First-principles data

GGA-PBEsol run on cubic NaB6 [Pm-3m], wavelength: 800, thickness: 10 finished: polarization contrast in reflectance at 800 nm = 0 points